DFT results

compound  theory  remark  result  measured
In0.125Ga0.875N/In0.25Al0.75N on GaN(0001)  HSE06 + spin-orbit coupling  this method failed a lab check: barrier for holes  barrier height for holes going from the first layer to the second layer 0.375 eV  -
NaNbO₃–LaAlO₃ heterointerface (substrate: LaAlO₃(001))  a dielectric-dependent hybrid + spin-orbit coupling  -  barrier height for holes going from the first layer to the second layer -0.0846 eV; computed bandgap of the first layer 3.53 eV; computed bandgap of the second layer 5.68 eV  -
AgTaO3/SrHfO3 on NdScO3(001)  a dielectric-dependent hybrid + spin-orbit coupling  -  barrier height for holes going from the first layer to the second layer 1.02 eV; computed bandgap of the first layer 3.19 eV; computed bandgap of the second layer 6.32 eV  -
In₀.₄₃₇₅Ga₀.₅₆₂₅As₀.₆₈₇₅P₀.₃₁₂₅–InAlP (In fraction 0.4375) heterointerface (substrate: GaAs(001))  HSE06 + spin-orbit coupling  -  barrier height for holes going from the first layer to the second layer 0.798 eV; computed bandgap of the first layer 1.14 eV  -
ZnSTe (Te fraction 0.8125)–InP heterointerface (substrate: InP(110))  HSE06 + spin-orbit coupling  -  barrier height for holes going from the first layer to the second layer 0.296 eV; computed bandgap of the first layer 1.88 eV; computed bandgap of the second layer 1.38 eV  -
ZnO–CdZnO (Cd fraction 0.1875) heterointerface (substrate: Cd₀.₂₅Zn₀.₇₅O(101̄0))  HSE06 + spin-orbit coupling  this method failed a lab check: barrier for holes  barrier height for holes going from the first layer to the second layer -0.0527 eV  -
In0.3125Ga0.6875P/ZnSe0.875Te0.125 on Ge(110)  HSE06 + spin-orbit coupling  -  barrier height for holes going from the first layer to the second layer 0.223 eV; computed bandgap of the first layer 1.93 eV; computed bandgap of the second layer 2.08 eV  -
β-Al0.5In0.25Ga1.25O3/β-Al0.5Ga1.5O3 on β-In0.25Ga1.75O3(010)  a dielectric-dependent hybrid + spin-orbit coupling  this method failed a lab check: barrier for holes  barrier height for holes going from the first layer to the second layer -0.0109 eV  -
In0.125Ga0.875N/Al0.25Ga0.75N on GaN(10−10)  HSE06 + spin-orbit coupling  this method failed a lab check: barrier for holes  barrier height for holes going from the first layer to the second layer 0.307 eV  -
PbTiO₃–CaSnO₃ heterointerface (substrate: NdScO₃(001))  a dielectric-dependent hybrid + spin-orbit coupling  -  barrier height for holes going from the first layer to the second layer 1.87 eV; computed bandgap of the first layer 2.33 eV; computed bandgap of the second layer 4.69 eV  -
β-(In₀.₁₂₅Ga₀.₈₇₅)₂O₃–β-(Al₀.₇₅Ga₀.₂₅)₂O₃ heterointerface (substrate: β-Al₀.₂₅Ga₁.₇₅O₃(010))  a dielectric-dependent hybrid + spin-orbit coupling  this method failed a lab check: barrier for holes  barrier height for holes going from the first layer to the second layer 0.104 eV  -
NaNbO₃–NaSbO₃ heterointerface (substrate: NdGaO₃(001))  a dielectric-dependent hybrid + spin-orbit coupling  -  barrier height for holes going from the first layer to the second layer 0.665 eV; computed bandgap of the first layer 3.54 eV; computed bandgap of the second layer 3.60 eV  -
GaN–AlGaN (Al fraction 0.25) heterointerface (substrate: AlN(0001))  HSE06 + spin-orbit coupling  this method failed a lab check: barrier for holes  barrier height for holes going from the first layer to the second layer 0.234 eV  -
GaN/In0.125Al0.8125Ga0.0625N on GaN(0001)  HSE06 + spin-orbit coupling  this method failed a lab check: barrier for holes  barrier height for holes going from the first layer to the second layer 0.434 eV  -
Al0.5625Ga0.4375N/In0.1875Al0.8125N on Mg0.125Zn0.875O(0001)  HSE06 + spin-orbit coupling  this method failed a lab check: barrier for holes  barrier height for holes going from the first layer to the second layer -0.00205 eV  -
InP–Ge heterointerface (substrate: In₀.₆₈₇₅Ga₀.₃₁₂₅P(110))  HSE06 + spin-orbit coupling  -  barrier height for holes going from the first layer to the second layer -0.863 eV; computed bandgap of the first layer 1.43 eV; computed bandgap of the second layer 0.404 eV  the interface of Ge with InP: valence band offset 0.64 eV (Ge's edge is the higher, (110) face, amorphous Ge on InP(110), photoemission)